{"compound": "tetragonal Au6GaBi", "space_group": "P4/mmm", "method": "r2SCAN", "permittivity at 633 nm (ε1)": -18, "permittivity at 633 nm (ε2)": 22}
{"compound": "orthorhombic LaCuSn2", "space_group": "Cmcm", "method": "r2SCAN", "permittivity at 633 nm (ε1)": -2.1, "permittivity at 633 nm (ε2)": 20}